Simulation summary

According to r2SCAN, the orthorhombic Bi2Ca3O(130) surface [Cmcm] (remark: on (130), next to Ca and O) has a DFT-r2SCAN reaction barrier for H2 dissociation from the adsorbed molecular precursor of 0.67 eV, an activation barrier E_a for dissociative adsorption of H2(g) calculated with the r2SCAN functional of 0.579 eV, a r2SCAN dissociative adsorption energy of H2 (adjacent fragments) of 0.23 eV and a r2SCAN saddle-point energy for H2 dissociation of 0.58 eV.
At the r2SCAN level, the tetragonal NbAcO4(001) surface [I4_1/a] (remark: on (001), next to Ac, Nb and O) shows a DFT-r2SCAN reaction barrier for H2 dissociation from the adsorbed molecular precursor of 1.09 eV, an activation barrier E_a for dissociative adsorption of H2(g) calculated with the r2SCAN functional of 0.988 eV, a r2SCAN dissociative adsorption energy of H2 (adjacent fragments) of 0.61 eV and a r2SCAN saddle-point energy for H2 dissociation of 0.99 eV.
At the r2SCAN level, the (010) surface of Ag2CdSiTeS3 [Cm] (remark: on (010), next to Cd and S) shows a DFT-r2SCAN reaction barrier for H2 dissociation from the adsorbed molecular precursor of 0.85 eV and an activation barrier E_a for dissociative adsorption of H2(g) calculated with the r2SCAN functional of 0.775 eV.
According to r2SCAN, the orthorhombic RhY3(010) surface [Pnma] (remark: on (010), next to Y) has a DFT-r2SCAN reaction barrier for H2 dissociation from the adsorbed molecular precursor of 0.08 eV, a r2SCAN dissociative adsorption energy of H2 (adjacent fragments) of -1.83 eV and a r2SCAN saddle-point energy for H2 dissociation of -0.08 eV.
According to r2SCAN, the orthorhombic NiYGe2(131) surface [Cmcm] (remark: on (131), next to Ni) has a DFT-r2SCAN reaction barrier for H2 dissociation from the adsorbed molecular precursor of 0.26 eV and a r2SCAN saddle-point energy for H2 dissociation of -0.14 eV.
At the r2SCAN level, the (100) surface of Nd7Se8 [Fm-3m] (remark: on the NdSe side of (100), next to Nd) shows a DFT-r2SCAN reaction barrier for H2 dissociation from the adsorbed molecular precursor of 1.13 eV, an activation barrier E_a for dissociative adsorption of H2(g) calculated with the r2SCAN functional of 1.008 eV, a r2SCAN dissociative adsorption energy of H2 (adjacent fragments) of 0.44 eV and a r2SCAN saddle-point energy for H2 dissociation of 1.01 eV.
According to r2SCAN, the high-pressure cesium pentaborate(100) surface (remark: on (100), next to B and O) has a DFT-r2SCAN reaction barrier for H2 dissociation from the adsorbed molecular precursor of 1.05 eV, an activation barrier E_a for dissociative adsorption of H2(g) calculated with the r2SCAN functional of 0.977 eV and a r2SCAN saddle-point energy for H2 dissociation of 0.98 eV.
At the r2SCAN level, the tetragonal ZnFeMn6N2(001) surface [P4/mmm] (remark: on the MnZn side of (001), next to Mn) shows a DFT-r2SCAN reaction barrier for H2 dissociation from the adsorbed molecular precursor of 0.16 eV, an activation barrier E_a for dissociative adsorption of H2(g) calculated with the r2SCAN functional of 0.09 eV and a r2SCAN saddle-point energy for H2 dissociation of 0.09 eV.
According to r2SCAN, the monoclinic CsAsSe3(001) surface [P2_1] (remark: on (001), next to Cs and Se) has a DFT-r2SCAN reaction barrier for H2 dissociation from the adsorbed molecular precursor of 1.30 eV, an activation barrier E_a for dissociative adsorption of H2(g) calculated with the r2SCAN functional of 1.245 eV and a r2SCAN saddle-point energy for H2 dissociation of 1.25 eV.
According to r2SCAN, the orthorhombic RhNbP(210) surface [Pnma] (remark: on (210), next to Nb and Rh) has a DFT-r2SCAN reaction barrier for H2 dissociation from the adsorbed molecular precursor of 0.18 eV, a r2SCAN saddle-point energy for H2 dissociation of -0.21 eV and a r2SCAN dissociative adsorption energy of H2 (adjacent fragments) of -0.75 eV.
According to r2SCAN, the hexagonal Ga2CoHf6(11-20) surface [P-62m] (remark: on the first side of (11−20), next to Hf) has a DFT-r2SCAN reaction barrier for H2 dissociation from the adsorbed molecular precursor of 0.06 eV, a r2SCAN dissociative adsorption energy of H2 (adjacent fragments) of -2.53 eV and a r2SCAN saddle-point energy for H2 dissociation of -0.37 eV.
According to r2SCAN, the orthorhombic WNbB2(111) surface [Amm2] (remark: on the WB side of (111), next to W) has a DFT-r2SCAN reaction barrier for H2 dissociation from the adsorbed molecular precursor of 0.23 eV.